First-principles data

Within HSE06, Cu4 Ti3 (I4/mmm, no. 139) ((001) plane strained biaxially by -2%) is found to have a theoretical E_g of 0.00 eV. Nb3TiC2N2 (Pmm2) (on the lattice of Nb3VC2N2) was studied in r2SCAN, where its ⟨d_NN⟩ equals 2.157 Å and its average distance from the Ti site to its 6 nearest neighbors equals 2.175 Å. Ge1 H6 K2 (Fm-3m, no. 225) was studied in r2SCAN, where its volume per atom equals 13.5 Å³ per atom. Cd1 Pb2 Sn1 Te4 (P4mm, no. 99) was studied in optB88-vdW (remark: without LO-TO splitting), where its highest phonon wavenumber at q = 0 (without LO–TO splitting) equals 114 cm-1. C2 P1 Sb1 Y4 (P-6m2, no. 187) (at the lattice parameters of Sc4C2SbP) was studied in r²SCAN-L, where its electronic density of states near the Fermi level (within about 0.2 eV) equals 0.318 states/eV per atom. Within HLE17, Mg1 O4 Y2 (Cmce, no. 64) is found to have a CBM effective mass of 1.28 m0. MgZr3 (Pmmn) was studied in MS-PBEl, where its theoretical E_g equals 0.00 eV. Within PBEsol, O5 Sb2 Si1 (Cmc21, no. 36) is found to have a ρ of 5.442 g cm⁻³, a ⟨d_NN⟩ of 1.830 Å, an a-axis lattice constant of 15.33 Å, a length of lattice vector b of 5.265 Å, a cell parameter along the c axis of 5.316 Å and an average distance from the Sb site to its 6 nearest neighbors of 2.321 Å. Ga2 O4 Sr1 (Pnma, no. 62) was studied in r²SCAN+D3(BJ)-ATM, where its softest optical mode frequency at q = 0 (negative if unstable) equals 87.37 cm-1, its average high-frequency dielectric constant equals 4.035 and its directionally averaged long-wavelength refractive index equals 2.009. AlNiCu (Imma) was studied in PBEsol, where its theoretical E_g equals 0.00 eV. Ca2 Pt3 Rh1 (R-3m, no. 166) was studied in optB88-vdW (remark: without LO-TO splitting), where its highest phonon wavenumber at q = 0 (without LO–TO splitting) equals 233 cm-1. Within r²SCAN+D4, Al1 In1 O2 (I4mm, no. 107) (under uniaxial strain of -1% in the [110] direction) (remark: without LO-TO splitting) is found to have a highest phonon wavenumber at q = 0 (without LO–TO splitting) of 666 cm-1.